First-principles data

rhombohedral Zr2Ti3Ir in R-3m was studied in DFT (r2SCAN), where its avg. Bader charge (Zr) equals 0.77 e, its avg. Bader charge (Ti) equals 0.48 e and its avg. Bader charge (Ir) equals -2.97 e.
Within r2SCAN+U, rhombohedral RaFeO3 in R3m is found to have an avg. Bader charge (Ra) of 1.65 e, an avg. Bader charge (Fe) of 1.90 e and an avg. Bader charge (O) of -1.18 e.
Within DFT (r2SCAN), Mn3NiIr12 in P4/mmm is found to have an avg. Bader charge (Mn) of 1.03 e, an avg. Bader charge (Ni) of 0.43 e and an avg. Bader charge (Ir) of -0.29 e.
Within DFT (r2SCAN), cubic YFe4Al in F-43m is found to have an avg. Bader charge (Y) of 1.48 e, an avg. Bader charge (Fe) of -0.45 e and an avg. Bader charge (Al) of 0.33 e.